r2SCAN gives hydrogen interstitial (H_i) in amorphous InGaZnO4 (+1 charge state, Ga–OH–Zn hydroxyl, d(Ga–O) = 1.88 Å, d(Zn–O) = 2.06 Å, d(H···O) = 1.77 Å to the next O) (remark: a learned potential made the glass; this method's wavenumbers just missed their lab check) an O-H stretching mode frequency (harmonic) of 3237 1/cm, an O–H bond distance of 0.992 Å and a QB(H) of 0.62 e.